Simulation summary

crystal & space group & case & functional & remark & isotropic ²⁷Al hyperfine coupling a [MHz] & axial ²⁷Al hyperfine coupling b (A∥ = a + 2b) [MHz] \\
\hline
α-Al2O3 & R-3c & Au on the Al site, charge +1, spin 1/2, about C1 symmetry, nucleus: Al with 6 O at 1.82 to 2.02 Å, 2.86 Å from the atom with the most spin & DD-PBE0 on HSE06 geometries & the isotropic part lacks core polarization & -6.75 & 0.45 \\
w-AlN & - & C–Ti complex (C_N–Ti_Al), charge +1, spin 1/2, about C3v symmetry, nucleus: Al with 4 N at 1.89 to 1.90 Å, 2.97 Å from the atom with the most spin & DD-PBE0 on HSE06 geometries & the isotropic part lacks core polarization & 9.29 & 0.40 \\